| crystal | symmetry | case | method | result |
|---|---|---|---|---|
| C54 TiGe<sub>2</sub> | - | - | isotropic Eliashberg theory in PBEsol | superconducting temperature by isotropic Eliashberg theory 0.0 K |
| MoTa<sub>3</sub> | Fm-3m | spin-orbit: if heavy | Eliashberg theory (on r2SCAN's linear response, with PBEsol's spin-orbit correction) | superconducting temperature by isotropic Eliashberg theory 3.9 K; superconducting temperature by anisotropic Eliashberg theory in r2SCAN, with any correction for spin-orbit coupling 4.0 K; electron-phonon coupling λ 0.69; logarithmic mean energy of the phonons that couple in r2SCAN, with any correction for spin-orbit coupling 14.3 meV; Sommerfeld coefficient γ in r2SCAN, with any correction for spin-orbit coupling 16.54 mJ/(mol K²); London penetration depth without defects 31 nm |
| Tl<sub>2</sub>AuLa | I4/mmm | - | isotropic Eliashberg theory in r2SCAN | superconducting temperature by isotropic Eliashberg theory 2.2 K |
| Ti<sub>6</sub>C<sub>5</sub> | C2/m | - | isotropic Eliashberg theory in r2SCAN | superconducting temperature by isotropic Eliashberg theory 0.0 K |
| Ga<sub>4</sub>RhLa | Cmcm | - | isotropic Eliashberg theory in r2SCAN | superconducting temperature by isotropic Eliashberg theory 0.4 K |